GW (G₀W₀@PBE) gives t-ZrO₂ (-2.25% uniaxial strain along [110], other dimensions held) a theoretical band gap of 5.6 eV. Measurements on unstrained ZrO2 (tetragonal, P42/nmc) find a band gap of 5.8 eV.